compound	symmetry	case	experiment	functional	computed maximum bandgap in the neighbourhood of the Fermi energy [eV]	computed E_LUMO − E_HOMO [eV]
ordered Mg0.5Zn0.5O	R-3m	biaxial ε_∥ = +1% in (0001) ∥ {111}_cubic	Mg0.5Zn0.5O (alloy): band gap = 4.5 eV (film, metastable solid solution)	r²SCAN	3.016	3.016